According to HSE06//r²SCAN+rVV10, GaN(10-10) terminated by one NH2 per top Ga and one H per top N, loaded with 4.1 HCl/nm² (0.99 nm² surface cell) has an E_VBM − E_vac for the upper half of the slab of -8.05 eV and a lowest unoccupied state in the upper half of the slab, referenced to the vacuum level of -4.59 eV.